Calculated properties

At the PBEsol level, InBi3S2SeTe3 [Imm2] shows a density of states within about 0.4 eV of the Fermi level of 0.480 states/eV per atom.
At the optPBE-vdW level, a (311)-oriented surface of Mn3Ge [Pm-3m] (4.3 Å thin film) (remark: doubtful) shows a work function of 4.43 eV.